First-principles data

Compound, Space group, Theory, Result
Ba₄TiSb₄, "P4₂/nmc, No. 137", r2SCAN+rVV10, incompressibility 34 GPa
La2NiPdGe4, Amm2, r2SCAN, incompressibility 98 GPa
C₁₂H₁₁ClN₄O, "P1̄, No. 2", r2SCAN+rVV10, electric field gradient (EFG) V_zz at oxygen nuclei -18.3 ×10²¹ V/m²; η_Q(O) 0.30; O quadrupolar coupling constant C_Q (absolute value) 11.3 MHz; highest zero-field quadrupole resonance frequency of the O nuclei 3.33 MHz; electric field gradient (EFG) V_zz at chlorine nuclei 35.0 ×10²¹ V/m²; η_Q(Cl) 0.30
Sr6BiO8, Fm-3m, r2SCAN, enthalpy of formation -2.62 eV per atom
BaRh₅As₂, "Immm, No. 71", r2SCAN, occupation n_5p per Ba atom 5.9; occupied Ba 5p band centre relative to E_F -12.98 eV; occupation n_4d per Rh atom 8.4; occupied Rh 4d band centre relative to E_F -2.30 eV; occupation n_4s per As atom 1.6; occupied As 4s band centre relative to E_F -12.25 eV
CuFeCl₄, "P4̄2c, No. 112", HSE06, largest absolute integrated magnetization in any Fe atomic sphere 3.91 Bohr magnetons; largest absolute integrated magnetization in any Cl atomic sphere 0.14 Bohr magnetons; largest absolute integrated magnetization in any Cu atomic sphere 0.12 Bohr magnetons
Ba2RhIn2, C2/m, r2SCAN, shear modulus 12.5 GPa; modulus of elasticity 33.2 GPa; Poisson's ratio 0.33; mass density 6.23 g cm⁻³; B 30.6 GPa; elastic anisotropy (universal index) 1.2
Sc₆Ge₂Te₃Se, "C2/m, No. 12", r2SCAN, calculated E_g^SOC 0.00 eV